Simulation summary

| Formula | Symmetry | Case | Theory | Remark | Result |
|---|---|---|---|---|---|
| GaAl<sub>2</sub>AsSb<sub>2</sub> | Cm, #8 | - | rSCAN | doubtful: it includes the strain energy of another functional's geometry | formation energy -0.35 eV/atom |
| MgCdSSe (010) | Cm, #8 | thickness t = 8.3 Å | r²SCAN+D4 | - | surface energy 0.53 J/m2 |
| Pt2PdNi3 | P3m1 | (11-20) surface, 4.0 Å film | DFT-HSE06 | - | calculated band gap 0.00 eV |
| HfPt<sub>2</sub>S<sub>6</sub> | R-3, #148 | Hf-site Bi (Bi<sub>Hf</sub>), substitution level 1/4 | rVV10 | doubtful: the moment doesn't fit the electron count, so bands are partly filled on this k-mesh | net spin moment of the cell 0.750 μB; largest spin moment on one atom 0.073 μB |